DFT results

r2SCAN+rVV10 predicts that the reaction O-[C4H12NSi]* + MoOF4 → O-MoOF3* + [C4H12NSi]F at a full inhibitor layer of bis(dimethylamino)dimethylsilane (bound by SiMe2(NMe2)2 + H* → SiC4H12N* + C2H7N; 2.1 per nm²) on amorphous SiO2 with 4.1 OH per 100 Å² of surface (surface cell area 1.45 nm²) (remark: one patch of a glass that a learned potential made; the slab has a lower form) has a transition-state Bader charge of the reacting O atom of -1.54 e, a transition-state Bader charge of the reacting Si atom of 3.06 e, a transition-state Bader charge of the reacting Mo atom of 2.98 e and a transition-state Bader charge of the reacting F atom of -0.77 e.